Calculated properties

LDA predicts that Se substituting for Cl (4-fold site) in RbLiCl2 (Cmcm) (1 in 24) has a M$_{tot}$ per cell of 1 μ_B and a largest local spin magnetic moment μ$_{spin}$ of 0.483 μ_B. PBEsol gives Sn-site Ta in NaCl-type SnSe (1/16 substitution) (remark: doubtful: the moment doesn't fit the electron count, so bands are partly filled on this k-mesh) a M$_{tot}$ per cell of 1.148 μ_B and a largest local spin magnetic moment μ$_{spin}$ of 0.669 μ_B.